DFT results

formula, space group, method, result
CsRbCa2P2, P4mm, HSE06, calculated minimum direct energy gap 2.578 eV; orientationally averaged effective hole mass (harmonic average) 0.937 mₑ
In₃AlP₂Sb₂, P3m1, MS-PBEl, heat of formation -0.16 eV atom⁻¹